DFT results

Crystal, System, Theory, Remark, Binding energy per atom relative to isolated adatoms (positive = bound) [eV], Energy to remove one atom from the cluster as an isolated adatom [eV]
Sn_2 on Ru(0001) with 1 ML of H in fcc hollows, "lowest-energy geometry found, no chemical reaction with the support", RPBE, the same calculation in r2SCAN+rVV10 missed its lab check; includes the adatoms' reaction with the surface's H, 0.02, 0.04